DFT results

Hf2NbVN4 (space group Cm) | hybrid DFT (HSE06) | near-Fermi-level density of states (DOS, window half-width ≈ 0.2 eV) 0.155 states/eV per atom
yttrium rhodium gallium silicide Y3RhGa3Si2 (space group P-62m, hexagonal), (10-10) facet, 17.7 Å film | DFT (r2SCAN) | near-Fermi-level density of states (DOS, window half-width ≈ 0.2 eV) 0.330 states/eV per atom
hafnium titanium phosphide HfTi3P2 (space group I4mm, tetragonal) | r2SCAN+SOC | near-Fermi-level density of states (DOS, window half-width ≈ 0.2 eV) 0.501 states/eV per atom
Hf2Au3 (space group P4/nmm), (110) surface, 9.9 Å film | DFT (r2SCAN) | near-Fermi-level density of states (DOS, window half-width ≈ 0.2 eV) 0.439 states/eV per atom
intermetallic SrLa4Pt4 (space group I4/m, tetragonal), (100) facet, 9.5 Å film | DFT (PBEsol) | near-Fermi-level density of states (DOS, window half-width ≈ 0.2 eV) 0.633 states/eV per atom
intermetallic SrPtAl2 (space group R-3m, rhombohedral) | DFT (r2SCAN) | near-Fermi-level density of states (DOS, window half-width ≈ 0.2 eV) 0.678 states/eV per atom | average band velocity magnitude at EF 4.118 10⁵ m/s
intermetallic SrRhGa (space group P4/nmm, tetragonal), (100) facet, 4.4 Å film | optB88-vdW (remark: doubtful) | near-Fermi-level density of states (DOS, window half-width ≈ 0.2 eV) 0.662 states/eV per atom
iridium silicide Ir2Si (space group Pnma, orthorhombic), (001) facet, 7.6 Å film | N12 | near-Fermi-level density of states (DOS, window half-width ≈ 0.2 eV) 0.655 states/eV per atom
Ru3CuAl2 (space group P-3m1) | TM | near-Fermi-level density of states (DOS, window half-width ≈ 0.2 eV) 1.073 states/eV per atom
intermetallic ScRhPtIn, (100) slab, about 11 Å thick | hybrid DFT (HSE06) | near-Fermi-level density of states (DOS, window half-width ≈ 0.2 eV) 0.304 states/eV per atom
intermetallic Ta5Ru3 (space group P4/mmm, tetragonal), (110) facet, 6.7 Å film | DFT (r2SCAN) | near-Fermi-level density of states (DOS, window half-width ≈ 0.2 eV) 0.889 states/eV per atom
Zr8Au (space group I4/mmm), (100) surface, 9.5 Å film | DFT (PBEsol) | near-Fermi-level density of states (DOS, window half-width ≈ 0.2 eV) 1.297 states/eV per atom
intermetallic Fe3Co4, (001) slab, about 10 Å thick ({100} on the underlying cubic axes), with Pd for the outermost Co | DFT (LDA) | near-Fermi-level density of states (DOS, window half-width ≈ 0.2 eV) 0.880 states/eV per atom | spin polarisation near the Fermi level -64.56 % | largest local magnetic moment (spin contribution) 2.846 Bohr magnetons
tantalum vanadium gallium carbide TaV3Ga2C2 (space group P3m1, trigonal), (11-20) facet, 7.4 Å film | vdW-DF2 | near-Fermi-level density of states (DOS, window half-width ≈ 0.2 eV) 0.754 states/eV per atom
HfNbCS (space group P-6m2, hexagonal) | DFT (PBEsol) | near-Fermi-level density of states (DOS, window half-width ≈ 0.2 eV) 0.337 states/eV per atom | arithmetic mean of the Voigt and Reuss shear moduli 129.3 GPa | Young's modulus E in the Hill approximation 320.4 GPa | C11 349.8 GPa | C12 104.3 GPa | C13 144.5 GPa
gallium tin antimonide GaSn2Sb (space group I-42d, tetragonal), (110) facet, 6.7 Å film | DFT (r2SCAN) | near-Fermi-level density of states (DOS, window half-width ≈ 0.2 eV) 0.230 states/eV per atom
chromium zirconium tantalum carbide CrZrTaC3 (space group Imm2, orthorhombic), (010) facet, 4.5 Å film | hybrid DFT (HSE06) | near-Fermi-level density of states (DOS, window half-width ≈ 0.2 eV) 0.091 states/eV per atom | spin polarisation near the Fermi level 34.88 % | largest local magnetic moment (spin contribution) 2.644 Bohr magnetons
calcium platinum silicide Ca3Pt4Si2 (space group C2/m, monoclinic), (010) facet, 4.2 Å film | hybrid DFT (HSE06) | near-Fermi-level density of states (DOS, window half-width ≈ 0.2 eV) 0.325 states/eV per atom
La2PtPd2 (space group Immm), (010) surface, 13.3 Å film | hybrid DFT (HSE06) | near-Fermi-level density of states (DOS, window half-width ≈ 0.2 eV) 0.590 states/eV per atom
intermetallic Nb2Ru3Al (space group P4/mmm, tetragonal), (101) facet, 11.7 Å film | BEEF-vdW | near-Fermi-level density of states (DOS, window half-width ≈ 0.2 eV) 0.654 states/eV per atom
TaNb2 (space group I4/mmm), (001) surface, 14.8 Å film | r2SCAN+SOC | near-Fermi-level density of states (DOS, window half-width ≈ 0.2 eV) 1.051 states/eV per atom
hafnium titanium silicide HfTiSi (space group Pnma, orthorhombic), (010) facet, 9.1 Å film | optB88-vdW | near-Fermi-level density of states (DOS, window half-width ≈ 0.2 eV) 0.997 states/eV per atom
intermetallic Co5Ni (space group P-62m, hexagonal), (10-10) facet, 11.1 Å film | DFT (PBEsol) | near-Fermi-level density of states (DOS, window half-width ≈ 0.2 eV) 1.024 states/eV per atom | spin polarisation near the Fermi level -70.06 % | largest local magnetic moment (spin contribution) 1.919 Bohr magnetons
SrLa5Au6 (space group Cmmm), (010) surface, 7.9 Å film | hybrid DFT (HSE06) | near-Fermi-level density of states (DOS, window half-width ≈ 0.2 eV) 0.731 states/eV per atom
intermetallic NiAl5 (space group P-3m1, trigonal), (10-10) facet, 7.3 Å film | DFT (r2SCAN) | near-Fermi-level density of states (DOS, window half-width ≈ 0.2 eV) 0.451 states/eV per atom
Mo2RhNi (space group Pmmm) | DFT (PBEsol) | near-Fermi-level density of states (DOS, window half-width ≈ 0.2 eV) 0.783 states/eV per atom | average band velocity magnitude at EF 3.502 10⁵ m/s | arithmetic mean of the Voigt and Reuss shear moduli 130.6 GPa | Young's modulus E in the Hill approximation 339.0 GPa | isotropic Poisson ratio (VRH) 0.298 | vL (polycrystal) 6.466 km s⁻¹
intermetallic Ti2In3 (space group P4/m, tetragonal), (110) facet, 9.5 Å film | DFT (PBEsol) | near-Fermi-level density of states (DOS, window half-width ≈ 0.2 eV) 0.991 states/eV per atom
intermetallic Ta2Co3Au2 (space group R-3m, rhombohedral) | DFT (r2SCAN) (remark: doubtful: a missing or small moment may come from starting with too little spin, or none) | near-Fermi-level density of states (DOS, window half-width ≈ 0.2 eV) 0.687 states/eV per atom
vanadium molybdenum germanide V2MoGe6 (space group C222, orthorhombic) | hybrid DFT (HSE06) | near-Fermi-level density of states (DOS, window half-width ≈ 0.2 eV) 0.281 states/eV per atom
cobalt germanide CoGe (space group Pnma, orthorhombic) | MGGAC | near-Fermi-level density of states (DOS, window half-width ≈ 0.2 eV) 0.714 states/eV per atom
intermetallic Zr2Co2Sn (space group P4/mbm, tetragonal) | DFT (LDA) | near-Fermi-level density of states (DOS, window half-width ≈ 0.2 eV) 0.806 states/eV per atom
intermetallic GaAl5 (space group P-3m1, trigonal), (10-10) facet, 9.9 Å film | DFT (PBEsol) | near-Fermi-level density of states (DOS, window half-width ≈ 0.2 eV) 0.444 states/eV per atom